| Crystal | Symmetry | Method | Remark | Mean atomic volume [Å³ per atom] |
|---|---|---|---|---|
| ordered Cs0.5Rb0.5GaS2 | C2, monoclinic | GGA-PBE | - | 31.9 |
| CrTiS2 | P-3m1, trigonal | GGA-PBE | - | 14.8 |
| ordered CdSe0.5Te0.5 | Cm, monoclinic | PET-OMAD-S (machine-learned potential) | - | 31.1 |
| ordered Sr1.5Ca2.5InBi | Fmm2, orthorhombic | r²SCAN | - | 36.6 |
| AuPt | P4/mmm, tetragonal | PW91 | - | 16.8 |
| Sn2Si2GeC3 | Fmm2, orthorhombic | MACE-MPA-0 (machine-learned potential) | - | 15.7 |
| ordered Sc0.5Al0.5N | R3m, rhombohedral | PET-OMat-S (machine-learned potential) | - | 12.7 |
| TiMoSi2 | P21/m | GGA-PBEsol | - | 14.2 |
| VTaN | P4/nmm, tetragonal | GGA-PBEsol | - | 11.4 |
| AlCu2Ni | R-3m, rhombohedral | EAM (force field) | - | 12.8 |
| Sn3PtTe8 | P-3m1 | PET-MAD-S 1.6 (machine-learned potential) | doubtful: it relaxed to a cell whose proportions differ from the given one's by over 8% | 31.7 |
| MoB4 | Immm, orthorhombic | GGA-PBEsol | - | 8.4 |
| NiRuGeSi | P2_1/m, monoclinic | SevenNet-0 (machine-learned potential) | - | 13.8 |
| Al2GaB3N3P3 | P-62m | PBE+D3(BJ) | - | 14.3 |
| Zn6TeS2Se3 | C2 | PET-OMat-S (machine-learned potential) | - | 23.3 |
| Ru3Al2Si | P-3m1 | PW91 | - | 13.2 |